Calculated properties

r2SCAN+rVV10 predicts that an SnS-type monolayer of PbSnTe2 (Sn and Te above, Pb and Te below) (uniform polarization reversal at fixed lattice, s is the path length over all atoms) (remark: not checked against measurements) has an energy relative to the start at s = 0.36 Å of 1.7 meV per 4-atom cell, an energy relative to the start at s = 0.41 Å of 0.6 meV per 4-atom cell and an energy relative to the start at s = 0.46 Å of 0.0 meV per 4-atom cell.